With r²SCAN+rVV10, we obtain for C$_{28}$H$_{16}$Cd$_2$N$_4$O$_8$ in P-1, No. 2 a formation energy per atom of -0.28 eV atom⁻¹.
Calculations on IrSi$_4$P$_4$ in P1, No. 1 with r2SCAN yield a density of states at the Fermi level of 0.38 per eV per atom.
With r2SCAN, we obtain for Ba3Pd7Ag2 in R-3m an average Bader volume of Ba of 23.8 Å3, an average Bader volume of Pd of 20.4 Å3 and an average Bader volume of Ag of 18.6 Å3.
With r²SCAN+rVV10, we obtain for SrYSb in I4/mmm, No. 139 an yttrium 4d occupation number per atom of 2.2, a centroid of the occupied Y 4d PDOS (E$_F$ = 0) of -1.73 eV, an antimony 5s occupation number per atom of 1.6, a centroid of the occupied Sb 5s PDOS (E$_F$ = 0) of -9.80 eV, an antimony 5p occupation number per atom of 4.4 and a centroid of the occupied Sb 5p PDOS (E$_F$ = 0) of -2.99 eV.
With r2SCAN, we obtain for Ca$_2$Au$_4$Al$_3$ in Cmce, No. 64 a Re ε$_r$ at 633 nm wavelength of -15 and an imaginary part of the dielectric function at 633 nm of 17.
With r2SCAN, we obtain for TiPd$_4$Pt in C2/m, No. 12 a R at λ = 450 nm of 67 %, a R at λ = 550 nm of 64 %, a R at λ = 633 nm of 66 % and a R at λ = 650 nm of 66 %.
With r²SCAN+rVV10, we obtain for manganese bismuth selenide (Bi$_2$MnSe$_4$) in Fd-3m, No. 227 a magnitude of the spin contribution to the manganese magnetic moment in the presence of SOC of 4.24 μ_B.
With r2SCAN, we obtain for La$_5$Cu$_2$In in I4/mcm, No. 140 a paramagnetic Curie–Weiss temperature of 30 K.
Calculations on LaSc2Te4 in Cmcm with r²SCAN+rVV10 yield an average Bader volume of La of 23.6 Å3, an average Bader volume of Sc of 12.2 Å3 and an average Bader volume of Te of 40.4 Å3.
Calculations on TaCr$_2$B$_6$ in P6/mmm, No. 191 with r2SCAN yield a ρ × λ (worst axis) of 25.4 ×10⁻¹⁶ Ω m².
With r2SCAN, we obtain for Nd$_2$TeO$_6$ in P2$_1$2$_1$2$_1$, No. 19 a hole mass along the a-axis of 12 mₑ, a hole effective mass along the c axis of 15 mₑ and a hole eff. mass (b direction) of 15 mₑ.
With r²SCAN+rVV10 shifted to the HSE06 gap, we obtain for Ag$_2$MnGeTe$_4$ in I-42m, No. 121 a static index of refraction (electronic only) of 3.23, an electronic contribution to the dielectric constant of 10.4, a real part of the complex refractive index at 589 nm of 3.00, a zero-frequency electronic birefringence Δn(0) of 0.134, a Δn at 589 nm of 0.168 and an absorption threshold for vertical transitions at α = 1 μm⁻¹ of 0.79 eV.
Calculations on Mg2PdPt in Cmmm with r2SCAN yield a DOS(E$_F$) (with SOC) of 0.21 per eV per atom.
Calculations on LaTi$_2$Rh$_2$ in I4/mmm, No. 139 with r2SCAN yield an average Bader volume of La of 22.7 Å3, an average Bader volume of Ti of 11.6 Å3 and an average Bader volume of Rh of 26.9 Å3.
Calculations on K3IrCl7 in Cm with r²SCAN+rVV10 yield an electron effective mass along [010] of 8.6 mₑ and an electron effective mass m$_e$* along the a direction of 15 mₑ.
Calculations on Tl$_3$Fe$_2$Br$_8$ in P1, No. 1 with r²SCAN+U+rVV10 yield an average volume per atom of 33.1 Å3/atom.